Computed values

a-Hf27.6La6.9O65.5 was studied in r2SCAN+rVV10 (remark: a learned potential made the glass; this method failed its lab check; its conductivities tend to be low), where its Allen-Feldman thermal conductivity at 100 K equals 0.410 W/m·K, its Allen-Feldman thermal conductivity at 150 K equals 0.556 W/m·K, its Allen-Feldman thermal conductivity at 200 K equals 0.664 W/m·K, its Allen-Feldman thermal conductivity at 250 K equals 0.741 W/m·K, its Allen-Feldman thermal conductivity at 400 K equals 0.863 W/m·K and its Allen-Feldman thermal conductivity at 500 K equals 0.900 W/m·K.